Computed values

CuIn2AsSe2 (space group I-4m2), (100) surface, 4.2 Å film
functional: hybrid DFT (HSE06)
calculated electronic band gap: 1.43 eV

Mn$_2$HfMg$_3$N$_6$ (space group #12)
functional: DFT (r2SCAN)
remark: not the ground state
density: 6.290 g/cm^3
average nearest-neighbor distance ⟨d$_{NN}$⟩: 2.076 angstrom
lattice parameter a: 5.205 angstrom
cell length b: 9.026 angstrom
lattice parameter c: 5.293 angstrom
lattice parameter β (conventional cell): 109.0 °

Ga$_2$GeSe (space group #122), (110)-oriented surface, 10.1 Å thick film
functional: vdW-DF-cx
VBM depth below vacuum: 4.76 eV

rutile-type SiO$_2$, sodium at the silicon position, 1-in-16 replacement
functional: r2SCAN+D3(BJ)
remark: doubtful: the moment doesn't fit the electron count, so bands are partly filled on this k-mesh
total spin magnetic moment of the cell: 2.33 μ_B
maximum local spin moment: 0.275 μ_B

GeAs$_2$Te$_4$ (space group #166)
functional: rev-vdW-DF2
calculated ε(lowest unoccupied) − ε(highest occupied): 0.182 eV

Ni$_{14}$CrNb (space group #123)
functional: mBEEF
DOS near E$_F$ (about ±0.4 eV): 0.819 states/eV per atom
spin polarization near the Fermi level: -29.02 %
maximum local spin moment: 2.618 μ_B

Co9B2Ge4 (space group I-42m), neutral H interstitial, 30-atom cell
functional: DFT (PBEsol)
DOS near E$_F$ (about ±0.4 eV): 0.876 states/eV per atom
spin polarization near the Fermi level: -12.43 %
total spin magnetic moment of the cell: 5.082 μ_B
maximum local spin moment: 0.383 μ_B

Zn$_2$MgTe$_3$ (space group #119), (100)-oriented surface, 6.5 Å thick film
functional: hybrid DFT (HSE06)
conduction band minimum below the vacuum level: 3.30 eV

Ti2AgCu3 (space group P3m1), (11-20) surface, 5.4 Å film
functional: hybrid DFT (HSE06)
remark: doubtful: it includes the strain energy of another functional's geometry
surface energy σ: 1.37 J/m2

SnGaZn$_2$Pd$_4$ (space group #123), neutral palladium-on-zinc antisite (14-fold site), 32-atom supercell
functional: DFT-LDA
remark: doubtful: the average over energy may be far from the value at the Fermi level itself, and can even change the other way
DOS near E$_F$ (about ±0.4 eV): 0.380 states/eV per atom

double perovskite NbAlCa$_2$O$_6$, neutral oxygen vacancy (site 1 of 3), 40-atom cell, chemical potentials of the pure elements
functional: hybrid DFT (HSE06)
remark: doubtful: it includes the strain energy of another functional's geometry
E$_f$: 6.65 eV

AlTa$_2$ (space group #141), neutral tantalum vacancy (next to 4 Al and 8 Ta), 24-atom supercell
functional: DFT (r2SCAN)
average outward breathing displacement of the defect's nearest neighbours: -0.022 angstrom
maximum host-atom displacement: 0.122 angstrom

chalcopyrite ZnGeSb$_2$
functional: DFT (r2SCAN)
volume per atom: 28.2 Å^3/atom

InRh$_2$Y$_2$ (space group #71), (010)-oriented surface, 11.6 Å thick film
functional: r2SCAN+D3(BJ)
calculated electronic band gap: 0.00 eV

V3NiIr2 (space group C2/m)
functional: SevenNet-0 (machine-learned potential)
remark: doubtful: it relaxed to a cell whose proportions differ from the given one's by over 8%
volume per atom: 13.2 Å^3/atom

Ni$_3$Pt$_3$Ge$_4$ (space group #38), neutral nickel vacancy (9-fold site), 30-atom supercell
functional: r2SCAN+rVV10
DOS near E$_F$ (about ±0.4 eV): 0.398 states/eV per atom